DFT results

transition-state theory on HSE06-D3(BJ)//r2SCAN+rVV10 gives the reaction Ge-H* + SiCl4 → Ge-SiCl3* + HCl on Ge(100) (2×1) reconstructed surface with every dimer atom capped by one H (10 Pa gas pressure, 1.28 nm² cell) (remark: r2SCAN+rVV10 missed its lab check on sticking probabilities; with estimated vibrations) a log10 of the rate constant of the reaction from the adsorbed state in s⁻¹ (250 °C) of -4.7.

rev-vdW-DF2//r2SCAN+rVV10 gives the reaction C6H15Si* + H2O → C6H16OSi + H* at a full inhibitor layer of butyl(dimethylamino)dimethylsilane (bound by SiMe2(nBu)(NMe2) + H* → SiC6H15* + C2H7N; 2.5 per nm²) on a-HfO2 (6.7 OH/nm²) (1.19 nm² periodic slab model) (remark: r2SCAN+rVV10 missed its lab check on layers' densities and losses; one patch of a glass that a learned potential made) a reaction energy (from the separated reactants to the adsorbed products) of -0.14 eV.

optB88-vdW//r2SCAN+rVV10 gives the reaction HfCp(NMe2)3 → C11H22HfN3* + H* (by C-H scission; HfCp(NMe2)3 = (cyclopentadienyl)tris(dimethylamido)hafnium) at a full inhibitor layer of (dimethylamino)dimethyl(octyl)silane (bound by SiMe2(nOct)(NMe2) → SiC11H26N* + CH3*; 1.3 per nm²), less one molecule per cell, on clean W(110) (1.48 nm² periodic slab model) (remark: not checked against measurements; the inhibitors move aside, over an unknown barrier) a transition-state energy (relative to the separated reactants) of -1.14 eV, an activation barrier (from the adsorbed state) of 0.75 eV, a shift of the transition-state energy by the inhibitor (inhibited less uninhibited surface, each at its best site) of 1.38 eV and a reaction energy (from the separated reactants to the adsorbed products) of -2.28 eV.

optB88-vdW//r2SCAN+rVV10 gives the reaction N-H* + Hf(NMe2)4 → N-Hf(NMe2)3* + HNMe2 (Hf(NMe2)4 = tetrakis(dimethylamido)hafnium) at a full inhibitor layer of butanethiol (bound by BuSH + NH2* → C4H9S* + NH3; 3.4 per nm²), less one molecule per cell, on Si(100)-(2×1) with one Si–NH2 and one Si–H per dimer and all Si–NH2 sites along the same edge of the row (1.18 nm² periodic slab model) (remark: not checked against measurements; an unconfirmed saddle) a transition-state energy (relative to the separated reactants) of -0.22 eV and an activation barrier (from the adsorbed state) of 0.94 eV.

transition-state theory on HSE06-D3(BJ)//r2SCAN+rVV10 predicts that the reaction N-H* + HfCp(NMe2)3 → N-Hf(C5H5)(NMe2)2* + HNMe2 (HfCp(NMe2)3 = (cyclopentadienyl)tris(dimethylamido)hafnium) on β-Si3N4(0001) functionalized with Si-H (6.0 nm⁻²) and NH (6.0 nm⁻²) (10 Pa gas pressure, 1.50 nm² cell) (remark: r2SCAN+rVV10 missed its lab check on sticking probabilities) has a Arrhenius activation energy of the reaction from the adsorbed state (250 °C) of 1.57 eV, a log10 of the rate constant of the reaction from the adsorbed state in s⁻¹ (250 °C) of -5.8, a log10 of the reverse rate constant in s⁻¹ (250 °C) of 9.2 and a log10 of the reaction probability per collision (250 °C) of -16.7.

rev-vdW-DF2//r2SCAN+rVV10 gives the reaction MoOF3* + H2 → MoHOF2* + HF on O-MoOF3* product of O-H* + MoOF4 → O-MoOF3* + HF on hydroxylated monoclinic ZrO2(-111) with 4.5 bridging OH/nm² (1.33 nm² periodic slab model) (remark: not checked against measurements) a reaction energy (from the separated reactants to the adsorbed products) of 0.99 eV, a reaction energy (from the separated reactants to the separated products) of 1.40 eV and a desorption energy of the gaseous product of 0.41 eV.

RPBE//r2SCAN+rVV10 gives the reaction O-H* + Ru(cymene)(chd) → O-Ru(cymene)(chd·H)* (Ru(cymene)(chd) = (1,3-cyclohexadiene)(p-cymene)ruthenium) on O-terminated TiN(111) with 1 ML O on the sites of the next N layer and H on 1/3 of the O atoms (0.93 nm² periodic slab model) (remark: not checked against measurements) a reaction energy (from the separated reactants to the adsorbed products) of 1.79 eV.

transition-state theory on r2SCAN+rVV10 predicts that the reaction O-H* + Ru(EtCp)2 → O-Ru(EtCp)* + EtCpH (Ru(EtCp)2 = bis(ethylcyclopentadienyl)ruthenium) at a full inhibitor layer of acetylacetone (enol) (bound by Hacac → C5H7O2* + H*; 0.7 per nm²) on a-SiO2 (4.1 OH/nm²) (10 Pa gas pressure, 1.45 nm² cell) (remark: not checked against measurements; one patch of a glass that a learned potential made; the slab has a lower form; with estimated vibrations) has a log10 of the net rate per site in s⁻¹, ignoring competing reactions (250 °C) of -14.1 and a log10 of the net rate per site in s⁻¹, ignoring competing reactions (350 °C) of -11.6.

transition-state theory on r2SCAN+rVV10 (no better than guessing on published processes) predicts that the initial uptake of Mo(CO)6 with no inhibitor on Si(100)-(2×1), with one NH2 and one H on each dimer, and every NH2 on the same side of the row versus amorphous SiO2 with 4.1 OH per nm² (P_prec = 10 Pa) (remark: this method missed its lab check on sticking probabilities; first steps on ideal surfaces, not a film's selectivity; one patch of a glass that a learned potential made; the slab has a lower form; this approach missed its lab check on selectivity) has a log10 of the uptake rate on nitrided Si over that on SiO2 (150 °C) of -5.5, a log10 of the uptake rate on nitrided Si over that on SiO2 (250 °C) of -4.4 and a log10 of the uptake rate on nitrided Si over that on SiO2 (350 °C) of -3.7.

transition-state theory on optB88-vdW//r2SCAN+rVV10 predicts that tricarbonyl(trimethylenemethane)ruthenium adsorbed on a full inhibitor layer of CF3C2H4SH (bound by CF3C2H4SH → C3H4SF3* + ½ H2; 5.7 per nm²), less one molecule per cell, on bare Ru(0001) (1.57 nm² cell) (remark: not checked against measurements; the reference layer relaxed to a lower form; with estimated vibrations) has a Arrhenius activation energy of molecular desorption (250 °C) of 0.73 eV, a log10 of the rate constant of molecular desorption in s⁻¹ (150 °C) of 8.9, a log10 of the rate constant of molecular desorption in s⁻¹ (250 °C) of 10.6 and a log10 of the rate constant of molecular desorption in s⁻¹ (350 °C) of 11.7.

transition-state theory on optB88-vdW//r2SCAN+rVV10 predicts that tetrakis(dimethylamido)hafnium adsorbed on a full inhibitor layer of ethanol (bound by EtOH + OH* → C2H5O* + H2O; 5.7 per nm²) on wurtzite CoO(0001) with 5.7 bridging OH per nm² (a model of cobalt's native oxide) (1.40 nm² cell) (remark: not checked against measurements; this method nearly closes the oxide's gap; with estimated vibrations) has a log10 of the rate constant of molecular desorption in s⁻¹ (150 °C) of 9.9, a log10 of the rate constant of molecular desorption in s⁻¹ (250 °C) of 11.7 and a log10 of the rate constant of molecular desorption in s⁻¹ (350 °C) of 12.9.

transition-state theory on optB88-vdW//r2SCAN+rVV10 gives the reaction Hf(NMe2)4 → C8H23HfN4* + H* (by C-H scission; Hf(NMe2)4 = tetrakis(dimethylamido)hafnium) at a full inhibitor layer of pyridine (bound by pyridine → C5H4N* + ½ H2; 4.2 per nm²) on clean Pt(111) (10 Pa gas pressure, 1.67 nm² cell) (remark: not checked against measurements; no saddle was found; the inhibitors move aside, over an unknown barrier; the products lie above the transition state; with estimated vibrations) a log10 of the reaction probability per collision (250 °C) of -15.6.